DFT results

compound	space group	theory	volume [Å³ per atom]
YCuIn3	I4mm	r2SCAN+SOC	22.6
TaTiRu3Co3	P4mm	rSCAN	12.9
Ruddlesden–Popper Sr4Ti3O10	-	MACE-MPA-0 (machine-learned potential)	13.0
K3In2Br5	I4/mmm	BLYP	39.0